formula, symmetry, case, functional, V/N [Å^3/atom]
TiTaW6, Pmmm, -0.8% biaxial strain in the (001) plane, EAM (force field), 16.1
SrPbTi₂O₆, P4/mmm, (001) in-plane biaxial strain of -1%, MACE-MPA-0 (machine-learned potential), 12.3